Computed values

Q: What does PBEsol give for BaAl2B2O7 (R32) (remark: doubtful)?
A: The hole mass (harmonic mean over directions) is 4.487 m_e.

Q: What does LDA give for In2BP2Sb (#107)?
A: The volume is 23 Å³/atom.